Simulation summary

1. PtInAl [F-43m]: PET-OMat-S (machine-learned potential) volume 20 Å³ per atom
2. ZrTaTi<sub>2</sub>Si<sub>4</sub> [Pmm2], under 12 GPa: DFT (PBEsol) calculated band gap 0.0 eV